First-principles data

NH$_{2}$ on hydroxylated monoclinic HfO$_{2}$(-111) with 2.3 terminal and 2.3 bridging OH per nm², coverage 0.76 per nm², intact by RPBE-D3//r2SCAN+rVV10 (remark: not checked against measurements) -> adsorption energy (negative if bound) -1.10 eV
CF$_{2}$ on rutile TiO$_{2}$(110) with a chlorinated surface of 2.6 terminal and 2.6 bridging Cl per nm², coverage 0.87 per nm², intact by RPBE-D3//r2SCAN+rVV10 (remark: not checked against measurements; the gap nearly closes, so it's sensitive to the cell and method; depends on the slab's thickness; a bond of the surface opens) -> adsorption energy (negative if bound) -1.21 eV
trisilylamine adsorbed on a free monolayer of MoS2, with one top S in 16 missing, coverage 0.72 per nm², intact by r2SCAN+rVV10 (remark: not checked against measurements) -> adsorption energy (negative if bound) -0.50 eV
NEt3 adsorbed on Si(100)-(2×1), with one OH and one H on each dimer, and every OH on the same side of the row, coverage 0.85 per nm², intact by r2SCAN+rVV10 (remark: not checked against measurements) -> adsorption energy (negative if bound) -0.89 eV
Hf(OEt)4 adsorbed on β-Si3N4(0001) with 6.0 F and 6.0 NH per nm², coverage 0.67 per nm², intact by r2SCAN+rVV10 (remark: not checked against measurements; counts from the monomer, though the vapour can be largely dimers) -> adsorption energy (negative if bound) -1.08 eV
SiMe2Cl2 adsorbed on fluorinated α-Al2O3(0001), with 15.3 bridging F per nm², coverage 0.73 per nm², intact by rev-vdW-DF2//r2SCAN+rVV10 (remark: not checked against measurements) -> adsorption energy (negative if bound) -0.29 eV
ZrCl4 adsorbed on a free monolayer of WSe2, coverage 0.66 per nm², intact by rev-vdW-DF2//r2SCAN+rVV10 (remark: not checked against measurements) -> adsorption energy (negative if bound) -0.41 eV
Ta(NMe2)5 adsorbed on bare α-quartz SiO2(0001), closed by siloxane bridges, coverage 0.70 per nm², intact by ωB97M-V//r2SCAN+rVV10 (remark: not checked against measurements) -> adsorption energy (negative if bound) -0.75 eV
BuSH adsorbed on bare Ru(0001), coverage 0.99 per nm², intact by rev-vdW-DF2 (remark: the same calculation in r2SCAN+rVV10 missed its lab check; at best metastable, as a reacted form is lower in r2SCAN+rVV10) -> adsorption energy (negative if bound) -1.84 eV
SiMe3Cl adsorbed on Si0.5Ge0.5(100)-(2×1), with one Cl on each dimer atom, coverage 0.82 per nm², intact by RPBE-D3//r2SCAN+rVV10 (remark: not checked against measurements; one random arrangement of the alloy) -> adsorption energy (negative if bound) -0.30 eV
N$_{2}$ on Mo(321) by optB88-vdW//rev-vdW-DF2 (remark: the same calculation in rev-vdW-DF2 missed its lab check) -> adsorption energy (negative if bound) -1.79 eV, formation energy (against NH3(g) and H2(g)) -0.25 eV
HfCp(NMe2)3 adsorbed on TiN(111), with a full layer of NH in the places of the next N, coverage 0.68 per nm², intact by rev-vdW-DF2 (remark: not checked against measurements; an idealized termination) -> adsorption energy (negative if bound) -0.72 eV
ZnMe2 adsorbed on bare CoSi2(111), ending in a Si-Co-Si trilayer, coverage 0.91 per nm², intact by rev-vdW-DF2 (remark: not checked against measurements; at best metastable, as a reacted form is lower in r2SCAN+rVV10) -> adsorption energy (negative if bound) -0.37 eV
O$_{2}$ on EtCp-precovered Ir(111) (1.2 EtCp/nm²), 1.61 nm² cell by rev-vdW-DF2 (remark: this method missed its lab check on clean surfaces) -> adsorption energy (negative if bound) -1.74 eV
HNMe2 adsorbed on fluorinated monoclinic ZrO2(-111), with 18.0 F per nm², coverage 0.75 per nm², intact by r2SCAN+rVV10 (remark: not checked against measurements; the surface is metastable, as it has a lower form; a bond of the surface opens) -> adsorption energy (negative if bound) -1.39 eV
N(CH3)3 adsorbed on Ni(111) by r2SCAN+rVV10//rev-vdW-DF2 (remark: the same calculation in rev-vdW-DF2 missed its lab check) -> adsorption energy (negative if bound) -1.29 eV, formation energy (against CH4(g), NH3(g) and H2(g)) 1.67 eV